Calculated properties

| compound | functional | remark | intrinsic activation energy of the surface step, from the adsorbed reactant [eV] |
|---|---|---|---|
| the reaction CH3CH2CHC* → CH3CHCHC* + H* on Mo(110) | optB88-vdW//rev-vdW-DF2 | the same calculation in rev-vdW-DF2 missed its lab check | 0.37 |
| the reaction SiCH3* → CH3* + Si* on Ir(111) | rev-vdW-DF2 | this method missed its lab check | 1.47 |
| CH2C(CH2)CH2O* → CH2C(CH2)CHO* + H* on Ru(10-11) | rev-vdW-DF2 | this method missed its lab check; the saddle is mainly another motion than the bond's breaking | 0.43 |